1. amorphous In-Ga-O with In:Ga = 2:1, O atom (bonded to 3 In; 2.71 Å from the defect) at an O vacancy (charge +2; the missing O was bonded to 3 In; nearest metals In at 2.2 Å, In at 2.3 Å, In at 2.5 Å, In at 3.4 Å and In at 3.4 Å): LAK on r2SCAN geometries (remark: such values missed their lab check; a learned potential made the glass) C_Q(¹⁷O) 6.18 MHz